[TPSS] orthorhombic Cu3W (Immm) (remark: doubtful: it includes the strain energy of another functional's geometry): heat of formation = 0.45 eV atom⁻¹
[MACE-MPA-0 (machine-learned potential)] orthorhombic Al4Ga3N3As4 (Imm2) (remark: doubtful: it relaxed to a cell whose proportions differ from the given one's by over 8%; without LO-TO splitting): highest phonon wavenumber at q = 0 (without LO–TO splitting) = 530 cm^-1
[r2SCAN meta-GGA] rhombohedral Nb5C4N (R-3m): elastic stiffness constant C33 = 525.9 GPa, elastic stiffness constant C44 = 209.8 GPa, Hill-averaged Poisson ratio = 0.237, polycrystalline longitudinal sound velocity = 8.538 km s⁻¹, transverse sound velocity vt of the polycrystalline aggregate = 5.013 km s⁻¹, ΘD (elastic) = 740.2 K
[HSE06 hybrid DFT] Ir4Sb4TeS3 (R3): heat of formation = -0.62 eV atom⁻¹
[MACE-MPA-0 (machine-learned potential)] trigonal Sr2BO3Br (P321): heat of formation = -2.75 eV atom⁻¹
[DFT (PBEsol)] HfZrW2C2N2 (C2/m): average volume per atom = 11.1 Å^3/atom
[HSEsol] CsLaSi2O6 (P4/mmm), on the lattice of CsLaGe2O6: calculated energy gap = 1.71 eV
[PET-OMat-S (machine-learned potential)] rhombohedral VAg3Sc3Se8 (R-3m): heat of formation = -0.93 eV atom⁻¹
[MACE-MPA-0 (machine-learned potential)] KAu3S2 (R-3m): frequency of the lowest Γ-point optical mode (negative values denote imaginary frequencies) = 47.29 cm^-1
[r2SCAN meta-GGA] hexagonal Ag2Sr (P6/mmm): heat of formation = -0.28 eV atom⁻¹
[HSE06 hybrid DFT] Mn2GeSe4 (I-42m), -1.6% uniaxial strain along [001]: net spin moment = 0.00 μB per atom
[DFT (PBEsol)] orthorhombic TlCu3S6 (Cmmm): crystal density = 5.367 g/cc, avg. NN distance rNN = 2.340 angstrom, c-axis lattice parameter = 3.757 angstrom, average of the 8 shortest interatomic distances from the Tl site = 2.849 angstrom